Calculations on CsK(ClO₄)₂ [#166] with a fit to the RPA's screening (on r2SCAN's bands) yield an inverse range of the screening of 1.39 Å⁻¹. With r2SCAN, we obtain for Al6C3N2 [C2/m] a calculated band gap of 1.35 eV. Calculations on intermetallic U₂Tc [#65] (no spin) with r2SCAN+rVV10 yield a calculated band gap of 0.00 eV. Calculations on Ni16GeSi15O48 [P1] with r2SCAN+U yield a calculated band gap of 3.62 eV. With r2SCAN+rVV10, we obtain for the (001) facet of pyrophyllite dehydroxylate (Al₂Si₄O₁₁) an ionization potential of 7.27 eV. Calculations on LaGaTe₂ (lanthanum gallium telluride) [#166] with r2SCAN+rVV10 yield a density of 5.68 g/cm³, an energy above competing phases of 156 meV/atom and a cohesive energy of 4.19 eV/atom. Calculations on intermetallic HoZrAl₄ [#216] with r2SCAN yield a bulk modulus of 104 GPa. Calculations on Sr₃P₄ (strontium phosphide) [#43] with r2SCAN+rVV10 yield a magnetic moment of 0.00 μB/atom.